Formula & Space group & Method & Result \\
\hline
Hf1 Os1 P1 & P$\bar{6}$2m, no. 189 & PBEsol, quasi-harmonic to first order & direction-averaged linear CTE at room temperature from PBEsol 8.1 ppm/K; average α$_L$ (PBEsol, 300–1000 K) 8.6 ppm/K; mode-averaged Grüneisen parameter at room temperature calculated with the PBEsol functional 2.37 \\
Ga1 Nd1 Sb2 & C222$_1$, no. 20 & PBEsol, quasi-harmonic to first order & direction-averaged linear CTE at room temperature from PBEsol 12.3 ppm/K; average α$_L$ (PBEsol, 300–1000 K) 12.6 ppm/K; mode-averaged Grüneisen parameter at room temperature calculated with the PBEsol functional 1.54; PBEsol temperature derivative of pressure at constant volume at room temperature 2.41 MPa/K \\